DFT results

According to r²SCAN+rVV10, Pb₃Se₂Br₂ (C2/m, No. 12) has an E_form of -0.8 eV/atom.